{"compound": "AgLa2Y", "space_group": "P4/mmm", "method": "OFR2", "remark": "doubtful", "avg. Fermi velocity vF [10⁵ m/s]": 2.853}